Calculated properties

hexagonal AgCuAl2O4 (P-6m2, No. 187), +0.5% equibiaxial strain in (0001) by rMS-RPBEl -> V/N 10.8 Å³ per atom
monoclinic Li2YRhO4 (P2/m, No. 10), at the lattice parameters of Li2ScRhO4 by M06-HF -> computed band gap 11.52 eV
tetragonal V2Se (P4/nmm, No. 129), at the lattice parameters of V2Te by HSE03+SOC -> density of states within about 0.2 eV of the Fermi energy 0.688 states/eV per atom
HfNi2P2 (P-3m1), on the lattice of TaNi2P2 by r²SCAN -> product of resistivity and electron mean free path along the c direction 7.620 10⁻¹⁶ Ω m²
hexagonal Ta4Co3 (P6/mmm, No. 191) by PBEsol (remark: without LO-TO splitting) -> maximum zone-center phonon frequency (no LO-TO splitting) 307 1/cm
orthorhombic B3PAsSb (Imm2, No. 44), 9 GPa by PBEsol (remark: without LO-TO splitting) -> maximum zone-center phonon frequency (no LO-TO splitting) 768 1/cm
monoclinic InGa3N3As (Cm, No. 8), +3% equibiaxial strain in (010) by LDA -> density of states within about 0.2 eV of the Fermi energy 0.095 states/eV per atom, ΔE vs. the undeformed cell 19.98 meV atom⁻¹, avg. in-plane stress (+ = tension) 6.891 GPa
orthorhombic HfZnAl2 (Cmmm, No. 65) by rev-vdW-DF2 -> density of states within about 0.4 eV of the Fermi energy 0.275 states/eV per atom
tetragonal MgCu2SiS4 (I-42m, No. 121) by r²SCAN+D3(BJ) -> static dielectric constant ε0 8.1
rhombohedral NaScAg2Cl6 (R3, No. 146), +1.5% equibiaxial strain in (0001) by r²SCAN+D3(BJ)-ATM -> ⟨ε∞⟩ 3.402, direction-averaged n(0) 1.844, optical anisotropy Δn (ne − no) -0.053
cubic MgSiF6 (Fm-3m, No. 225) by PBEsol -> compression modulus 92 GPa
Zr3TaC2N2 (R-3m), +3% biaxial strain in the (0001) plane by r²SCAN -> wavenumber of the lowest-lying optical phonon at the Brillouin zone centre (negative if imaginary) 104.9 1/cm